## TiAg2In (P2/m)
vdW-DF results
average volume per atom: 20.0 Å^3/atom

## ordered AlP0.6As0.4 (Imm2, no. 44)
GFN1-xTB (tight binding) results
remark: without LO-TO splitting
ω_max(Γ): 417 cm^-1

## Al4NAs2P (R3m)
DFT (r2SCAN) results
ρ: 3.319 g cm⁻³
mean NN distance: 2.220 Å
lattice constant a: 3.763 Å
lattice parameter c: 37.06 Å
mean first-shell distance at the Al site: 2.298 Å

## GaNbO4 (F-43m, no. 216)
DFT-PBEsol results
remark: doubtful
hole effective mass (harmonic mean over directions): 3.808 m0